Computed values

CaMn3Ga4O12 (space group Im-3)
functional: r2SCAN+U
O 2p orbital occupancy per atom: 5.0
EF-referenced center of mass of the occupied O 2p partial DOS: -2.43 eV

Ti2CrPt2CuAl2 (space group P-4m2)
functional: DFT (r2SCAN)
Cu 3d orbital occupancy per atom: 9.7
EF-referenced center of mass of the occupied Cu 3d partial DOS: -3.61 eV
Al 3p orbital occupancy per atom: 2.6
EF-referenced center of mass of the occupied Al 3p partial DOS: -3.85 eV

WMoPt3 (space group C2/m)
functional: DFT (r2SCAN)
W 5d orbital occupancy per atom: 4.9
EF-referenced center of mass of the occupied W 5d partial DOS: -3.18 eV
Mo 4d orbital occupancy per atom: 5.2
EF-referenced center of mass of the occupied Mo 4d partial DOS: -3.02 eV
Pt 5d orbital occupancy per atom: 8.8
EF-referenced center of mass of the occupied Pt 5d partial DOS: -4.22 eV

Pd5AuIn3 (space group P63/mcm)
functional: DFT (r2SCAN)
In 5p orbital occupancy per atom: 2.0
EF-referenced center of mass of the occupied In 5p partial DOS: -3.55 eV

LaCu2Ag (space group R-3m)
functional: DFT (r2SCAN)
La 5d orbital occupancy per atom: 2.4
EF-referenced center of mass of the occupied La 5d partial DOS: -2.21 eV
La 4f orbital occupancy per atom: 0.1
EF-referenced center of mass of the occupied La 4f partial DOS: -2.21 eV
Cu 3d orbital occupancy per atom: 9.7
EF-referenced center of mass of the occupied Cu 3d partial DOS: -3.04 eV

Cu2Ag3Au3 (space group Immm)
functional: DFT (r2SCAN)
Cu 3d orbital occupancy per atom: 9.8
EF-referenced center of mass of the occupied Cu 3d partial DOS: -2.50 eV
Ag 4d orbital occupancy per atom: 9.9
EF-referenced center of mass of the occupied Ag 4d partial DOS: -4.80 eV
Au 5d orbital occupancy per atom: 9.8
EF-referenced center of mass of the occupied Au 5d partial DOS: -4.52 eV

SrNb3S6 (space group P63/mcm)
functional: DFT (r2SCAN)
Nb 4d orbital occupancy per atom: 4.1
S 3p orbital occupancy per atom: 4.6
EF-referenced center of mass of the occupied S 3p partial DOS: -3.56 eV

In2VCl2F2 (space group C2/m)
functional: r2SCAN+U+rVV10
In 5s orbital occupancy per atom: 1.7
centre of gravity of the occupied In 5s states with respect to the top of the valence band: -2.99 eV
In 5p orbital occupancy per atom: 0.7
centre of gravity of the occupied In 5p states with respect to the top of the valence band: -4.30 eV
V 3d orbital occupancy per atom: 3.5
centre of gravity of the occupied V 3d states with respect to the top of the valence band: -0.89 eV

pyrochlore gadolinium iridate
functional: DFT (r2SCAN)
Gd 5d orbital occupancy per atom: 1.1
EF-referenced center of mass of the occupied Gd 5d partial DOS: -4.73 eV
Gd 4f orbital occupancy per atom: 7.1
EF-referenced center of mass of the occupied Gd 4f partial DOS: -4.01 eV
Ir 5d orbital occupancy per atom: 6.7
EF-referenced center of mass of the occupied Ir 5d partial DOS: -3.23 eV

K2TlCeBr6 (space group P21/c)
functional: r2SCAN+U
Ce 4f orbital occupancy per atom: 1.2
centre of gravity of the occupied Ce 4f states with respect to the top of the valence band: -0.14 eV
Br 4p orbital occupancy per atom: 5.5
centre of gravity of the occupied Br 4p states with respect to the top of the valence band: -2.27 eV

Mg2Mn3AlS8 (space group C2/m)
functional: DFT (r2SCAN)
Mn 3d orbital occupancy per atom: 5.2
EF-referenced center of mass of the occupied Mn 3d partial DOS: -3.52 eV
Al 3p orbital occupancy per atom: 1.7
S 3p orbital occupancy per atom: 5.0
EF-referenced center of mass of the occupied S 3p partial DOS: -3.35 eV

Pd4Au3In4 (space group Immm)
functional: DFT (r2SCAN)
Pd 4d orbital occupancy per atom: 9.4
EF-referenced center of mass of the occupied Pd 4d partial DOS: -2.84 eV
Au 5d orbital occupancy per atom: 9.6
EF-referenced center of mass of the occupied Au 5d partial DOS: -4.80 eV
In 5s orbital occupancy per atom: 1.2
EF-referenced center of mass of the occupied In 5s partial DOS: -6.02 eV

Ba2Pd6BP (space group R-3m)
functional: DFT (r2SCAN)
P 3p orbital occupancy per atom: 4.0
EF-referenced center of mass of the occupied P 3p partial DOS: -3.68 eV

Mg3Sc4Se8 (space group C2/m)
functional: DFT (r2SCAN)
Sc 3d orbital occupancy per atom: 1.8
Se 4p orbital occupancy per atom: 5.0
EF-referenced center of mass of the occupied Se 4p partial DOS: -4.48 eV

Na3AlCr2S6 (space group C2/m)
functional: DFT (r2SCAN)
Al 3p orbital occupancy per atom: 1.7
Cr 3d orbital occupancy per atom: 4.7
centre of gravity of the occupied Cr 3d states with respect to the top of the valence band: -1.77 eV
S 3p orbital occupancy per atom: 4.9
centre of gravity of the occupied S 3p states with respect to the top of the valence band: -2.40 eV

LiPrGe2 (space group Pnma)
functional: DFT (r2SCAN)
Pr 5d orbital occupancy per atom: 2.2
EF-referenced center of mass of the occupied Pr 5d partial DOS: -2.43 eV
Ge 4s orbital occupancy per atom: 1.4
EF-referenced center of mass of the occupied Ge 4s partial DOS: -8.81 eV
Ge 4p orbital occupancy per atom: 3.0
EF-referenced center of mass of the occupied Ge 4p partial DOS: -2.86 eV